ScSH (space group P-6m2); HSE06; calculated smallest direct gap: 1.690 eV
Hf2TiV2S10 (space group P-3m1), Bi replacing vanadium (Bi_V), on 1 of 6 sublattice sites; rVV10 (remark: doubtful: the cells may differ in a second way, such as a distortion that only some of them made, so their differences needn't come from the stated change); density of states within about 0.4 eV of the Fermi level: 0.356 states/eV per atom; spin polarisation near the Fermi level: 62.46 %; largest spin moment on one atom: 1.246 μB
(110) Cs2LiFeCl6 surface (space group Fm-3m), film thickness 7.1 Å; r2SCAN (remark: not the ground state); surface energy: 0.19 J/m²
Ni3AuSb8 (space group R-3), neutral Ni antisite on the Sb site (Ni_Sb) (next to 3 Ni and 1 Sb), 48-site supercell, all Δμ = 0 relative to the elemental phases; PET-OMat-S (machine-learned potential); formation energy: 2.08 eV
ordered In0.75Ga0.25N (space group Cm), neutral vacancy on the N sublattice (V_N) (site 3 of 8), 32-site supercell, all Δμ = 0 relative to the elemental phases; PET-OMat-S (machine-learned potential); formation energy: 1.24 eV
Ti4InN2S (space group P-6m2), Cd replacing In (Cd_In), on 1 of 4 sublattice sites; r2SCAN+D3(BJ)-ATM; density of states within about 0.4 eV of the Fermi level: 0.464 states/eV per atom
CrZn4 (space group I4/m); PBEsol; net magnetic moment: 0.69 μB per atom
Nb6CN2 (space group P-31m); PET-OMat-S (machine-learned potential); volume: 14.0 Å³ per atom
CuPS (space group Pnma), C substituting for P, 1 in 8; HSE06; substitution energy: 2.86 eV
θ-TaN (space group P-6m2), (11-20) surface, 4.4 Å film; r2SCAN+rVV10; work function: 4.36 eV [measured: TaN (phase not stated): work function = 4.3 eV (film, approximate, gate metal)]
WSnS3Se (space group Imm2); HSE12s; density of states within about 0.4 eV of the Fermi level: 0.228 states/eV per atom
Ag8Al (space group I4/mmm); vdW-DF2; formation energy: 0.00 eV per atom